Calculated properties

crystal	space group	system	method	resistivity at 300 K [μΩ cm]
TiGa$_{2}$Al	I$\bar{4}$m2	constrained to the ZrGa$_{2}$Al lattice	PBEsol	15